{"compound": "hexagonal Na2NbVS4", "space_group": "P-6m2, #187", "method": "SevenNet-0 (machine-learned potential)", "G_VRH [GPa]": 33.55, "Young's modulus (Voigt–Reuss–Hill average) [GPa]": 84.53, "second-order elastic constant C11 [GPa]": 106.9, "second-order elastic constant C12 [GPa]": 44.34, "second-order elastic constant C13 [GPa]": 25.30, "second-order elastic constant C33 [GPa]": 124.1}
{"compound": "NiNa2Mn2O6", "space_group": "R3", "method": "GGA-PBEsol", "net magnetic moment μ [μ_B/atom]": 0.2}
{"compound": "cubic WIrNi4", "space_group": "F-43m, #216", "method": "GGA-PBEsol", "ΔHf [eV/atom]": -0.1}
{"compound": "rhombohedral CdRhF6", "space_group": "R-3, #148", "method": "MS0", "maximum local spin moment [μ_B]": 0.765}
{"compound": "orthorhombic Mn2CoSn3", "space_group": "Cmmm, #65", "method": "RPA@PBEsol", "remark": "doubtful: it includes the strain energy of another functional's geometry", "ΔHf [eV/atom]": -0.1}
{"compound": "tetragonal MgCd2HgS4", "space_group": "I-42m, #121", "method": "r²SCAN", "mean atomic volume [Å3/atom]": 25}
{"compound": "B2 FeAl", "method": "MN15-L", "net magnetic moment μ [μ_B/atom]": 1.1}
{"compound": "cubic WZn6", "space_group": "Fm-3m, #225", "method": "r²SCAN", "mean atomic volume [Å3/atom]": 16}